Calculated properties

r2SCAN+rVV10 run on bilayer of α-In2Se3-type Ga2Te3 (fourfold side up) on α-In2Se3-type Ga2Te3 (fourfold side down) midway between AbBcA BaCcB and AbBcA CbAaC stacking, sites lettered from the bottom, anions in capitals (remark: not checked against measurements; a layer's own planes slip at some shifts, so it may keep its form only by symmetry) finished: stacking energy with respect to AbBcA BaCcB = 19.92 meV per unit cell, interlayer spacing d (between the facing atomic planes) = 3.498 Å